Calculated properties

InGa2N3 (P3m1), +2% biaxial strain in the (0001) plane by GGA-PBEsol → unit-cell parameter a 3.359 angstrom, unit cell dimension c 16.05 angstrom, ρ 6.277 g cm⁻³, ⟨dNN⟩ 1.991 angstrom, minimum distance from In to its nearest neighbors 2.099 angstrom, longest center-to-vertex distance in the In coordination polyhedron 2.181 angstrom